Q: What does r2SCAN give for V2Ca2BaO8 [R-3, #148]?
A: The atomic volume is 13.6 A^3/atom.

Task: estimate the r2SCAN result for C3S [I4/mcm, #140].
Answer: crystallographic density D_x 3.47 g/cm³, decomposition energy ΔE_d (compound minus competing phases) 63 meV/atom and crystal binding energy relative to isolated atoms 6.03 eV/atom
Experiment gives Ca3SiO5 (phase not stated) a density of 3.13 g/cm³.

Q: What does r2SCAN give for a (101)-oriented PtScGe surface [Pnma, #62] (remark: on (101), next to Pt and Sc)?
A: The DFT-r2SCAN reaction barrier for H2 dissociation starting from the free molecule and clean surface is 0.13 eV, the activation barrier E_a for H2(ads) dissociation calculated with the r2SCAN functional is 0.40 eV, the TS energy for H2 bond scission calculated with the r2SCAN meta-GGA is 0.13 eV and the E_ads(dissociated H2, adjacent fragments, r2SCAN) is -1.01 eV.

Q: What does HSEsol give for Be7Mg8CaTe16 [I-4, #82]?
A: The atomic volume is 28.1 A^3/atom.